crystal; symmetry; system; functional; remark; result
Zr2FeIn; P4/mmm; (110)-oriented surface, t_film = 8.9 Å; LDA; -; "density of electronic states g(E) within roughly 0.2 eV on either side of the Fermi level 0.734 states/eV per atom; max. atomic spin moment ms 0.001 μB"
WCr3Al2C2; P3m1; (11-20)-oriented surface, t_film = 5.7 Å; HSE06; doubtful; work function φ 4.24 eV
La2Y4Sn3O2; I4/mmm; neutral O vacancy, 33-atom cell; HSE06; doubtful: the average over energy may be far from the value at the Fermi level itself, and can even change the other way; density of electronic states g(E) within roughly 0.4 eV on either side of the Fermi level 0.518 states/eV per atom
Ca2Cu4SiAs3; P-4m2; -; HSE06; -; atomic volume 17.4 Å3/atom
AlVO3; C2/m; -; HSE06; -; net spin moment 0.40 Bohr magnetons per atom
Sc5ZrRu6; Immm; (001)-oriented surface, t_film = 13.5 Å; r2SCAN; -; surface energy σ 2.00 J m⁻²
Mg6Pt5Ag; P2/m; (001)-oriented surface, t_film = 20.5 Å; vdW-DF3-opt2; -; density of electronic states g(E) within roughly 0.2 eV on either side of the Fermi level 0.282 states/eV per atom
AgCu9; Cmmm; -; PBEsol; -; formation energy per atom 0.04 eV/atom
KTlSe3; Cmc2_1; (110)-oriented surface, t_film = 6.0 Å; HISS+SOC; -; electron affinity (EA) 2.48 eV
CaPd2GeSi; I4mm; (100)-oriented surface, t_film = 4.2 Å; r2SCAN; -; work function φ 3.95 eV
TaPt; Pmma; neutral Ta vacancy (site 2 of 2), 24-atom cell; r2SCAN; -; density of electronic states g(E) within roughly 0.4 eV on either side of the Fermi level 0.574 states/eV per atom
La2NTe; Cccm; neutral N interstitial, 32-atom cell; HSE06; -; density of electronic states g(E) within roughly 0.4 eV on either side of the Fermi level 0.341 states/eV per atom
Hf3NbC4; Cmmm; neutral C interstitial, 32-atom cell; HSE06; -; density of electronic states g(E) within roughly 0.4 eV on either side of the Fermi level 0.180 states/eV per atom
BaMg5Pt2; Immm; (010) surface, 12.2 Å film; HISS; -; density of electronic states g(E) within roughly 0.2 eV on either side of the Fermi level 0.465 states/eV per atom
TaNiP; Pnma; (010) surface, 7.1 Å film; LDA; -; computed electronic band gap 0.00 eV
IrNi3Se8; P-3m1; ultrathin sheet, 1 ML; r²SCAN+D3(BJ); -; work function φ 5.49 eV